## monoclinic Pb8Cd2TeS3Se6 (No. 6)
r2SCAN results
remark: doubtful: it includes the strain energy of another functional's geometry
enthalpy of mixing ΔH_mix from the R3m end members Pb4CdS2Se3 and Pb4CdTe2Se3: 10.00 meV atom⁻¹